Calculated properties

Q: What does r²SCAN give for Cr₃Ge (No. 223)?
A: The modulus of the germanium nuclear quadrupole coupling e²Qq/h is 5.01 MHz and the highest Ge NQR frequency is 0.836 MHz.